Calculated properties

With DFT-r2SCAN, we obtain for the (0001) surface of Sn2Se3 [P-3m1] (remark: on (0001), C nearest to Se, O to Se and Sn) an E_ads(dissociated CO2, adjacent fragments, r2SCAN) of 2.77 eV. Calculations on the (11-21) surface of CaPd2Cu3 [P6/mmm] with DFT-r2SCAN (remark: on (11−21), C next to Ca, Cu and Pd, O to Ca and Cu) yield an E_ads(dissociated CO2, adjacent fragments, r2SCAN) of -1.28 eV. With DFT-r2SCAN, we obtain for the (116) face of tetragonal ScInSn [No. 141] (remark: on (116), C next to Sc, O to Sc and Sn) an E_ads(dissociated CO2, adjacent fragments, r2SCAN) of -1.68 eV. With DFT-r2SCAN, we obtain for the (112) face of tetragonal BaSm2FeS5 [No. 140] (remark: on (112), C next to Fe, O to Fe and Sm) an E_ads(dissociated CO2, adjacent fragments, r2SCAN) of 0.87 eV.